crystal  case  theory  germanium–nitrogen separation along the bond to the leaving group [Å]  new Ge–O bond length [Å]  angle θ between the newly formed bond and the bond to the leaving group (LG) [°]
first intermediate in the aqueous cleavage of the Ge-N bond of GeF3-NHGe(OH)3 (a cluster model of the oxidised surface of a nitride of Ge) by water  3 further explicit waters, in pure water, associative path; at this point: adduct  B3LYP-D4/C-PCM  1.814  1.963  97